DFT results

formula & space group & functional & remark & formation energy referenced to the Fm$\bar{3}$m phases of ScN and InN [meV atom⁻¹] \\
\hline
Sc3InN4 & Pm-3m & DFT (PBEsol) & doubtful: it includes the strain energy of another functional's geometry & 57.44 \\
Sc2InN3 & Immm & DFT (PBEsol) & - & 47.72 \\